## zirconium diselenide in P4_2/nmc
PBE results
D_calc: 5.692 g/cm3
average nearest-neighbor distance: 2.698 Å
lattice parameter a: 4.649 Å
cell length c: 6.725 Å
⟨d⟩ from the Se site to its 2 NNs: 2.698 Å
measured: ZrSe2 (P-3m1): density = 5.47 g/cm³

## YAl3N4 in Pm-3m
LDA results
D_calc: 4.652 g/cm3
average nearest-neighbor distance: 2.160 Å
lattice parameter a: 4.320 Å
⟨d⟩ from the Al site to its 6 NNs: 2.160 Å

## Sr2NdIn in Fm-3m
PBE results
D_calc: 4.755 g/cm3
average nearest-neighbor distance: 3.666 Å
lattice parameter a: 8.465 Å
⟨d⟩ from the Nd site to its 8 NNs: 3.666 Å

## WN in F-43m
PBEsol results
D_calc: 13.26 g/cm3
average nearest-neighbor distance: 2.004 Å
lattice parameter a: 4.627 Å
shortest interatomic distance involving W: 2.004 Å
measured: WN (hexagonal, P-6m2): density = 15940 kg/m³

## InAlO3 in I4/mcm
PBE results
D_calc: 6.166 g/cm3
average nearest-neighbor distance: 1.955 Å
lattice parameter a: 5.322 Å
cell length c: 7.220 Å
⟨d⟩ from the In site to its 4 NNs: 2.233 Å

## TlGaAs2 in P4/mmm
PBEsol results
D_calc: 7.993 g/cm3
average nearest-neighbor distance: 2.770 Å
lattice parameter a: 3.619 Å
cell length c: 6.724 Å
⟨d⟩ from the As site to its 13 NNs: 3.201 Å

## hafnium monosilicide in Cmcm
PBE results
D_calc: 8.537 g/cm3
average nearest-neighbor distance: 2.723 Å
lattice parameter a: 3.738 Å
b lattice parameter: 6.460 Å
cell length c: 6.656 Å
⟨d⟩ from the Hf site to its 10 NNs: 3.046 Å
measured: HfSi (FeB type, Pnma): density = 10.27 g/cm³

## IrCo in C2/m
PBE results
D_calc: 16.28 g/cm3
average nearest-neighbor distance: 2.594 Å
lattice parameter a: 9.567 Å
b lattice parameter: 2.686 Å
cell length c: 4.497 Å
cell angle beta (conventional cell): 117.5 deg

## ordered Ba0.5Ca0.5TiO3 in P4/mmm
PBE results
D_calc: 4.974 g/cm3
average nearest-neighbor distance: 2.118 Å
lattice parameter a: 3.952 Å
cell length c: 7.890 Å
⟨d⟩ from the Ba site to its 12 NNs: 2.843 Å

## SiPb in I-4m2
PBE results
D_calc: 7.908 g/cm3
average nearest-neighbor distance: 2.896 Å
lattice parameter a: 5.567 Å
cell length c: 3.188 Å
⟨d⟩ from the Pb site to its 6 NNs: 2.993 Å

## HfS2 in P21/c
PBEsol results
D_calc: 6.889 g/cm3
average nearest-neighbor distance: 2.514 Å
lattice parameter a: 5.989 Å
b lattice parameter: 6.314 Å
cell length c: 6.261 Å
cell angle beta (conventional cell): 98.85 deg
measured: HfS2 (P-3m1): density = 6.03 g/cm³

## HfMoN in Pmn21
PBEsol results
D_calc: 12.10 g/cm3
average nearest-neighbor distance: 2.124 Å
lattice parameter a: 3.058 Å
b lattice parameter: 5.318 Å
cell length c: 4.867 Å
⟨d⟩ from the Mo site to its 3 NNs: 2.121 Å

## In2NP in P3m1
PBE results
D_calc: 5.433 g/cm3
average nearest-neighbor distance: 2.295 Å
lattice parameter a: 3.877 Å
cell length c: 6.447 Å
average In-site bond length (first coordination sphere): 2.344 Å

## antifluorite lithium selenide
PBEsol results
D_calc: 2.933 g/cm3
average nearest-neighbor distance: 2.575 Å
lattice parameter a: 5.946 Å
⟨d⟩ from the Se site to its 8 NNs: 2.575 Å
measured: density = 2.83 g/cm³ (fluorite, X-ray), a = 6.002 Å (antifluorite)

## ordered AgGaS0.5Se1.5 in P3m1
PBE+D3(BJ) results
D_calc: 5.372 g/cm3
average nearest-neighbor distance: 2.485 Å
lattice parameter a: 3.862 Å
cell length c: 14.94 Å
⟨d⟩ from the Ag site to its 4 NNs: 2.502 Å

## CoTiNi2Ge4 in Pm
PBEsol results
D_calc: 7.603 g/cm3
average nearest-neighbor distance: 2.380 Å
lattice parameter a: 5.454 Å
b lattice parameter: 3.585 Å
cell length c: 5.749 Å
cell angle beta (conventional cell): 90.85 deg

## ordered Ga0.5Al0.5P0.5Sb0.5 in R3m
PBE results
D_calc: 4.065 g/cm3
average nearest-neighbor distance: 2.469 Å
lattice parameter a: 4.158 Å
cell length c: 20.42 Å
⟨d⟩ from the P site to its 4 NNs: 2.473 Å

## MgNb3 in Pm-3n, +1% equibiaxial strain in (001)
PBEsol results
D_calc: 7.036 g/cm3
average nearest-neighbor distance: 2.638 Å
shortest Nb–neighbor distance in the first coordination shell: 2.537 Å
maximum distance from Nb to its first-shell neighbors: 3.239 Å
strain along the (001) plane normal: -1.760 %

## ordered Ti0.5Hf0.5RuN in P4mm
LDA results
D_calc: 10.53 g/cm3
average nearest-neighbor distance: 2.076 Å
lattice parameter a: 2.990 Å
cell length c: 8.055 Å
average Hf-site bond length (first coordination sphere): 2.154 Å

## TiSnS4 in P2/m
PBE+D3(BJ) results
D_calc: 3.982 g/cm3
average nearest-neighbor distance: 2.467 Å
lattice parameter a: 5.586 Å
b lattice parameter: 3.524 Å
cell length c: 6.247 Å
cell angle beta (conventional cell): 91.15 deg

## K2MgSnF6 in C2/m
PBE results
D_calc: 3.428 g/cm3
average nearest-neighbor distance: 2.284 Å
lattice parameter a: 11.83 Å
b lattice parameter: 3.353 Å
cell length c: 8.187 Å
cell angle beta (conventional cell): 91.04 deg

## Hf2Nb2TiC5 in R3m
PBEsol results
D_calc: 9.602 g/cm3
average nearest-neighbor distance: 2.227 Å
lattice parameter a: 3.171 Å
cell length c: 38.78 Å
⟨d⟩ from the Ti site to its 6 NNs: 2.196 Å

## CaPbSn2O6 in P4mm
PBEsol results
D_calc: 7.134 g/cm3
average nearest-neighbor distance: 2.120 Å
lattice parameter a: 4.047 Å
cell length c: 8.255 Å
⟨d⟩ from the Sn site to its 6 NNs: 2.047 Å

## IrCu2Al in R3m
r2SCAN results
D_calc: 11.26 g/cm3
average nearest-neighbor distance: 2.470 Å
lattice parameter a: 4.120 Å
cell length c: 20.84 Å
⟨d⟩ from the Ir site to its 14 NNs: 2.722 Å

## ordered Al0.5Ga0.5Sb0.625As0.375 in P3m1
PBE results
D_calc: 4.583 g/cm3
average nearest-neighbor distance: 2.578 Å
lattice parameter a: 4.262 Å
cell length c: 28.10 Å
⟨d⟩ from the Ga site to its 4 NNs: 2.621 Å

## ZrSi3C2Ge2 in Pm
PBE results
D_calc: 4.647 g/cm3
average nearest-neighbor distance: 2.083 Å
lattice parameter a: 5.195 Å
b lattice parameter: 3.070 Å
cell length c: 7.725 Å
cell angle beta (conventional cell): 90.09 deg

## ordered In0.5Ga0.25Sc0.25N in Cm
PBE results
D_calc: 5.694 g/cm3
average nearest-neighbor distance: 2.061 Å
lattice parameter a: 12.67 Å
b lattice parameter: 3.469 Å
cell length c: 6.011 Å
cell angle beta (conventional cell): 117.9 deg

## LiYSe2 in R-3m
PBEsol results
D_calc: 4.739 g/cm3
average nearest-neighbor distance: 2.802 Å
lattice parameter a: 4.011 Å
cell length c: 19.15 Å
⟨d⟩ from the Y site to its 6 NNs: 2.832 Å

## InAl2BAs4 in P3m1
r2SCAN results
D_calc: 4.527 g/cm3
average nearest-neighbor distance: 2.351 Å
lattice parameter a: 3.928 Å
cell length c: 13.16 Å
average As-site bond length (first coordination sphere): 2.416 Å

## Ca2LaRuO6 in R-3
r2SCAN results
D_calc: 4.913 g/cm3
average nearest-neighbor distance: 2.084 Å
lattice parameter a: 5.920 Å
cell length c: 13.90 Å
⟨d⟩ from the Ca site to its 6 NNs: 2.421 Å

## HfMg2 in Fd-3m
PBEsol results
D_calc: 5.990 g/cm3
average nearest-neighbor distance: 2.975 Å
lattice parameter a: 7.956 Å
⟨d⟩ from the Hf site to its 16 NNs: 3.335 Å

## AlB2P3 in Fmm2
rev-vdW-DF2 results
D_calc: 2.062 g/cm3
average nearest-neighbor distance: 1.921 Å
lattice parameter a: 3.395 Å
b lattice parameter: 7.367 Å
cell length c: 18.23 Å
average P-site bond length (first coordination sphere): 1.893 Å